Calculated properties

- Ni4Pt3 (Imm2): PET-OMat-S (machine-learned potential) (remark: without LO-TO splitting) highest-frequency Γ mode without LO–TO splitting 244 1/cm